In2Ti2O7 (C2/m)
functional: MACE-MPA-0 (machine-learned potential)
shear modulus (VRH average): 40.62 GPa
VRH Young's modulus: 109.6 GPa
ν_H: 0.349
polycrystalline longitudinal elastic wave velocity v_l: 6.143 km/s
transverse elastic wave velocity in the polycrystal: 2.956 km/s
Debye temperature from elastic constants: 408.5 K

SrAg2AlSe4 (I222)
functional: PET-OMAD-S (machine-learned potential)
shear modulus (VRH average): 15.95 GPa
VRH Young's modulus: 43.16 GPa
ν_H: 0.353
polycrystalline longitudinal elastic wave velocity v_l: 3.526 km/s
transverse elastic wave velocity in the polycrystal: 1.682 km/s
Debye temperature from elastic constants: 195.8 K